Computed values

Crystal	Symmetry	Theory	Bulk modulus [GPa]
BaPd₂Sr₂	Cmc2₁	DFT (PBEsol)	26
V3Cr	C2/m	PET-OMat-S (machine-learned potential)	187